Computed values

gaseous W(vinyl)F4, name: tetrafluoro(vinyl)tungsten by ωB97M-V//ωB97X-D3(BJ) (remark: not checked against measurements; a ground state's spin is unsure) -> adiabatic electron affinity (the anion is rearranged) 2.17 eV
SiF4 on the silicon-terminated IrSi(011) surface, Miller index referred to axes b < a < c by optB88-vdW//rev-vdW-DF2 (remark: the same calculation in rev-vdW-DF2 missed its lab check) -> adsorption energy (negative if bound) -0.31 eV, formation energy (against HF(g), SiH4(g) and H2(g)) -5.67 eV